DFT results

We ran DFT-r2SCAN on OsIrAlSi₃ (Aea2, No. 41) and found that its mass per unit volume is 9.42 g/cm^3, its E_hull (compound itself excluded from the hull) is 22 meV per atom and its cohesive energy is 6.09 eV atom⁻¹. When YMnAsO6 (P312) is calculated with DFT-r2SCAN, the mass per unit volume is 5.18 g/cm^3 and the cohesive energy is 5.42 eV atom⁻¹. We ran r²SCAN+rVV10 on Cs₄CdTe₃ (P4₂/mnm, No. 136) and found that its mass per unit volume is 4.48 g/cm^3, its E_hull (compound itself excluded from the hull) is 74 meV per atom and its cohesive energy is 2.58 eV atom⁻¹. We ran r²SCAN+rVV10 on Be5Te4Se (Imm2) and found that its mass per unit volume is 4.95 g/cm^3, its E_hull (compound itself excluded from the hull) is 20 meV per atom and its cohesive energy is 3.75 eV atom⁻¹.